Computed values

Calculations on Zn2Be8Se7S3 in #3 with r2SCAN+rVV10, without spin-orbit coupling, averaged at 300 K, over all directions yield a mean hole effective mass mh* of 0.60 m_e. Calculations on the (210) face of CuZn2GaTe4 in #31 with r²SCAN yield a specific surface energy of 0.31 J/m2. With r²SCAN, we obtain for the (010) surface of Cu2CdSiTeS3 in Cm a specific surface energy of 0.48 J/m2. With r²SCAN, we obtain for the (10-11) face of MgCd8TeS8 in #162 a specific surface energy of 0.44 J/m2. Calculations on the (10-10) face of Ni2Zn3Sn2 in #194 (treated as non-magnetic) with r²SCAN yield an electron work function of 4.43 eV. With r²SCAN, we obtain for Ba8Bi5Mg3O24 in #221 a modulus of elasticity in shear of 73 GPa and an elastic modulus of 180 GPa. With DD-r2SCANH, we obtain for Be2BPN4 in #82 a difference between the lowest direct and fundamental band gaps (E_dir − Eg) in DD-r2SCANH of 0.00 eV. Calculations on the (211) face of Heusler Pd2ZrAl with r²SCAN yield a specific surface energy of 1.75 J/m2.